Calculated properties

We ran r2SCAN+rVV10 on a loss peak (mostly the O-H stretch of weakly hydrogen-bonded OH bonded to Si; the lower in wavenumber of 2 such) in the infrared difference spectrum (after less before, reacting groups only, field normal to the surface, 20 cm-1 line width) of the step O-H* + Hf(MeCp)2Me(OMe) → O-Hf(MeCp)2(OMe)* + CH4 on α-cristobalite SiO₂(101) slab bearing 4.9 single silanols (≡Si-OH) per square nanometer of surface (1.6 nm² per periodic cell) (remark: not checked against measurements; the product may have lower forms) and found that its decrease in IR intensity per cell (single-line equivalent, matched by peak height) is 18 km/mol.